Computed values

Zn3Cd4BeO8 (#6) was studied in LDA, where its volume equals 12 Å³/atom. NbBiLi2Se6 (#83) was studied in PET-OMat-S (machine-learned potential), where its lowest optical phonon at the zone centre (negative if imaginary) equals -197.3 cm⁻¹. ordered In0.5GaAl0.5O3 (#146) ((0001)-plane biaxial strain: +1%) was studied in PBE, where its energy relative to the unstrained cell equals 2.391 meV/atom and its mean in-plane stress, positive in tension equals 4.019 GPa. Within r2SCAN, Zr3HfO8 (P4/mmm) is found to have a density of 7.342 g/cm³, a mean distance to the nearest neighbour of 2.199 Å, a lattice constant a of 3.593 Å, a lattice constant c of 10.16 Å and a mean distance from the Hf site to its 8 nearest neighbours of 2.194 Å.